Computed values

cubic SrF2 in Fm-3m by LDA → zone-center TO phonon frequency 236 cm⁻¹; vs experiment: zone-centre TO phonon = 217 cm⁻¹ (fluorite, infrared-active F1u mode)
scheelite-type BaWO4 in I4_1/a by RPBE (remark: the highest polar mode's) → zone-center TO phonon frequency 773 cm⁻¹
CdO in Fm-3m by HSEsol → zone-center TO phonon frequency 267 cm⁻¹; vs experiment: zone-centre TO phonon = 270 cm⁻¹ (cubic)
rhombohedral Sb2Te3 in R-3m by r2SCAN+D3 (remark: the highest polar mode's) → zone-center TO phonon frequency 156 cm⁻¹